Simulation summary

[Zn(C3H4N2)2(H2O)4]2+ (solvent: water), octahedral, singlet, ligand bound by 2 ring N, protonated at ring N ×2; ligand, in any protonation state: pyrazole by B3LYP-D4/C-PCM with no outer waters -> bond length from Zn to the ligand's ring N 2.081 Å, shortest bond length from Zn to water 2.155 Å, longest bond length from Zn to water 2.201 Å